DFT results

compound	symmetry	system	method	calculated energy gap [eV]
SbS	P-3m1, trigonal	+1% biaxial (0001) strain at constant perpendicular cell length	r2SCAN+D4	0.00